| Compound | Case | Theory | Remark | Result |
|---|---|---|---|---|
| gaseous YCp3 | name: tris(cyclopentadienyl)yttrium | ωB97M-V//ωB97X-D3(BJ) | - | C 2p share of the orbital emptied by vertical ionization 98 %; root-mean-square radius of the orbital emptied by vertical ionization 2.9 Å |
| reaction of the OH⁻ anion with SiH(GeH₃)(OH)–GeH₃ (model compound for SiGe) that cleaves the Si–Ge linkage in water | 3 further explicit waters, etchant at 1 mol/L, associative path | LC-ωPBE-D3(BJ)/SMD//B3LYP-D4 | this method missed its lab check | Gibbs energy of the product complex relative to the separated reactants (25 °C) -80.4 kJ/mol |
| one Sb atom filling a single Si vacancy in the top atomic layer of the Si-terminated (10-12) facet of NbSi₂ | - | BEEF-vdW on rescaled rev-vdW-DF2 geometries | the same calculation in rev-vdW-DF2 missed its lab check on pure metals | substitution energy (Sb taken from gaseous SbH3 minus 3/2 H2, Si returned to solid Si) -1.94 eV; segregation energy (from the like site 4.1 Å deep, negative if this site is favored) -2.06 eV |
| am-In₂O₃ | In atom (bonded to 5 O at 2.07 to 2.19 Å), defect-free, quenched sample 2 | r2SCAN with semicore states | such values missed their lab check, which had only other elements; a learned potential made the glass | quadrupole coupling C_Q of ¹¹⁵In 196 MHz |
| the gas-phase ion-pair formation e⁻ + SnH3(NMe2) → SnH2(NMe2)⁺ + H⁻ + e⁻ | - | CCSD(T)//ωB97X-D3(BJ) | not checked against measurements | thermochemical threshold energy at 0 K 8.87 eV |
| a-Si₃N₄ slab terminated by NH₂ (4.3 nm⁻²) and NH (4.3 nm⁻²) | reaction N-H* + MoO2Cl2 → N-MoO2Cl* + HCl at a full inhibitor layer of benzotriazole (bound by benzotriazole + NH2* → C6H4N3* + NH3; 3.4 per nm²), 1.16 nm² cell, gas at 10 Pa | transition-state theory on HSE06-D3(BJ)//r2SCAN+rVV10 | not checked against measurements; a higher saddle may lie on the way; an unconfirmed saddle; its edge-sharing tetrahedra may be unusually reactive; one patch of a glass that a learned potential made; other bonds change too; the by-product is still bonded; the slab has a lower form; with estimated vibrations | log10 of the net rate per site in s⁻¹, ignoring competing reactions (250 °C) -8.6; log10 of the net rate per site in s⁻¹, ignoring competing reactions (400 °C) -6.9; log10 of the net rate per site in s⁻¹, ignoring competing reactions (550 °C) -5.7 |
| second transition state in the aqueous cleavage of the Si-Si bond of Si(SiH3)2(OH)-SiH3 (a cluster model of silicon) by HF | 3 further explicit waters, etchant at 1 mol/L, associative path; at this point: Si-Si breaks and 2 H transfers | B3LYP-D4/C-PCM | - | Si-Si distance (bond to the leaving group) 3.730 Å; magnitude of the imaginary frequency 52 cm-1 |
| perovskite modification of CaTiO₃ | (110) film clamped to the lattice of SrRuO3, space group Pna21, pseudocubic axes a ≤ b | PBEsol on r2SCAN+rVV10 geometries | not checked against measurements | mean Born effective charge of O along a -3.07 e; mean Born effective charge of O along b -3.07 e; mean Born effective charge of O along c -2.83 e |
| a-SiO₂ (4.1 OH/nm²) | reaction O-[C5H13O2Si]* + MoO2Cl2 → O-MoOCl2(O[C5H13O2Si])* at a full inhibitor layer of trimethoxy(propyl)silane (bound by Si(nPr)(OMe)3 + H* → SiC5H13O2* + CH4O; 2.8 per nm²), less one molecule per cell,, 1.45 nm² cell, gas at 10 Pa | transition-state theory on optB88-vdW//r2SCAN+rVV10 | not checked against measurements; from a constrained structure, not a true saddle; one patch of a glass that a learned potential made; the product can fall back, so it assumes a further step that takes 1 s; the slab has a lower form; the true top may be higher; with estimated vibrations | log10 of the net rate per site in s⁻¹, ignoring competing reactions (250 °C) -10.5; log10 of the net rate per site in s⁻¹, ignoring competing reactions (400 °C) -11.2; log10 of the net rate per site in s⁻¹, ignoring competing reactions (550 °C) -11.6 |
| gas-phase dissociation NEtMe2⁺ → NEtMe + CH3⁺ | parent molecule: ethyldimethylamine | ωB97M-V//ωB97X-D3(BJ) | not checked against measurements | dissociation energy at 0 K 5.37 eV |
| Pca2_1 Hf₀.₅Zr₀.₅O₂:(La,Al) with 6.25% La and 6.25% Al on the cation sublattice and 3.12% charge-compensating V_O on the O sublattice | stress-free, one quasi-random Hf14Zr14La2Al2O62 cell | r2SCAN+rVV10 | not checked against measurements; the polar phase is strongly distorted | mean optical permittivity 4.73 |
| In-Ga-Zn oxide (amorphous, 3:1:2 metal atomic ratio) | Zn atom (bonded to 4 O at 1.89 to 2.06 Å), defect-free, quenched sample 6 | r2SCAN with semicore states | such values missed their lab check; a learned potential made the glass; the sign means little, as η is near 1 | quadrupole coupling C_Q of ⁶⁷Zn 20.1 MHz |